Task: estimate the optB88-vdW result for the VFe<sub>4</sub>Pt<sub>5</sub> (110) surface (P4/mmm) (7.6 Å film) (remark: doubtful: it includes the strain energy of another functional's geometry).
Answer: surface energy 2.62 J/m2

Q: What does HSE06+D3(BJ) give for a 2D sheet of InSbO<sub>3</sub> (R-3) (1 layer)?
A: The electron affinity is 1.79 eV.

Task: estimate the SevenNet-l3i5 (machine-learned potential) result for EuRu<sub>2</sub>Si<sub>2</sub> (I4/mmm).
Answer: shear modulus (Hill average) 58.57 GPa, Young's modulus (Hill average) 151.6 GPa, elastic constant C11 226.0 GPa, elastic constant C12 97.16 GPa, elastic constant C13 76.47 GPa and elastic constant C33 170.6 GPa

Q: What does DFT (PBEsol) give for the (100) surface of LaNi2SbN (Cmcm) (3.8 Å film)?
A: The density of states within about 0.2 eV of the Fermi level is 0.583 states/eV per atom.